{"compound": "(10-10) trigonal AlO3Si surface", "space_group": "P-31m, #162", "system": "thickness t = 4.1 Å", "method": "vdW-DF3-opt2", "remark": "doubtful: it includes the strain energy of another functional's geometry", "surface energy [J m-2]": 1.58}